ZrCo6Ge6 in #191 was studied in r2SCAN+rVV10 (remark: doubtful: it includes the strain energy of another functional's geometry), where its formation energy from the elements equals -0.2 eV/atom.